Calculated properties

* TlCuS (P4/nmm), two-dimensional structure, 2 layers: HSEsol computed E_g (direct) 1.485 eV
* Rb3IrO4 (I4/mmm): HSEsol computed occupied-unoccupied gap 1.484 eV, highest spin moment of any atom 0.792 μ_B
* NiMoO4 (Cmcm), (110) surface, 14.1 Å film: r2SCAN+rVV10 (remark: doubtful) conduction band minimum below the vacuum level 4.25 eV
* CoNiCu2 (R-3m), (11-20) facet, 4.9 Å film: HSE06 (remark: doubtful: the cells may be in different spin or electronic states, so their differences needn't come from the stated change) DOS within ~0.2 eV of E_F 0.324 states/eV per atom, spin polarization ratio near the Fermi energy 11.15 %, highest spin moment of any atom 2.073 μ_B
* BaZrWN4 (P21/m): r2SCAN ΔE_f -1.15 eV/atom
* BaCaAs2 (P-6m2): HSE06 atomic volume 31.5 Å³/atom
* Mo4ReS5Se5 (P1), point defect Cl_Se (site 4 of 5), 1 in 10: r2SCAN+D3(BJ) unit cell dimension a 3.251 Å, b lattice parameter 6.588 Å, unit-cell edge length c 14.06 Å, ⟨d_NN⟩ (dopant site, 3-fold coordination) 2.480 Å, change in average atomic volume -0.126 %
* VRh6Al (P4/mmm), neutral point defect H_i, 32-atom cell, from the pure elements: HSE06 (remark: doubtful: it includes the strain energy of another functional's geometry) formation energy E_f -0.17 eV
* RhPt4Al5 (P4/m), (110) facet, 14.3 Å film: PBEsol specific surface energy 1.85 J/m^2
* Ga2TeSe (C2/m), two-dimensional structure, 1 layer: PBEsol+D3(BJ) CBM effective mass 0.18 m_0
* MgCu2SiSe3Te (Cm), (010) facet, 16.3 Å film: r2SCAN+SOC computed E_g (direct) 1.680 eV
* YAuAgIn (F-43m), (110) facet, 7.3 Å film: r2SCAN+rVV10 computed electronic band gap 0.00 eV
* Cu2ZnSnS4 (I-42m): ωB97X computed maximum gap around the Fermi energy 5.839 eV, computed occupied-unoccupied gap 5.839 eV
* In3Al2P3Sb2 (Cm): PBEsol lowest zone-center optical phonon frequency (negative if imaginary) 34.97 cm-1
* MgZr2Rh (P4mm): v2-sregTM DOS within ~0.2 eV of E_F 0.488 states/eV per atom, ⟨v_F⟩ 3.763 10⁵ m/s
* Cu2Si (P-62m), (10-10) facet, 21.9 Å film: LDA WF 5.03 eV